Computed values

PBE+U predicts that Eu3Pd7BC in P63/mmc has a mean atomic volume of 17.7 Å³ per atom.